First-principles data

| Crystal | Case | Functional | Remark | Energy of a triplet state above the singlet [eV] |
|---|---|---|---|---|
| wurtzite GaN (0001) slab model (space group P63mc, 6 cation layers, no substrate) | (2×2) surface cell of 35 Å², Cl⁻ added to the positive face and H⁺ to the negative face, 4 of each | r2SCAN+rVV10 | not checked against measurements; unsure, as the film's gap is nearly or fully closed in r2SCAN+rVV10; rough | 0.8 |